SrTiO$_{3}$ in non-crystalline form, reaction Sr-O + HCl → Sr-Cl + H-O of one molecule with one Sr-O bond, at one 2.66 Å bond picked for a low transition state, with the attacked Sr bonded to 7 O, and the leaving O to 1 Ti and 3 Sr at angles of 81°, 107° and 136° to the bond, in the product; r²SCAN+rVV10 (remark: a learned potential made the glass; other bonds change too; the molecule falls apart with no barrier); Sr–O distance (attacked atom to leaving atom): 3.30 Å; distance between the attacked Sr and the Cl of the molecule: 2.95 Å; Cl(molecule)–H(transferred) distance: 4.27 Å; distance between the leaving-group oxygen and the transferring hydrogen: 1.01 Å